DFT results

According to r²SCAN, InAlO₃(11-20) [R3m] (8.1 Å film) has a calculated bandgap energy of 2.10 eV.
According to PBEsol, TiCd(100) [P4/nmm] (8.6 Å film) has a calculated bandgap energy of 0.00 eV.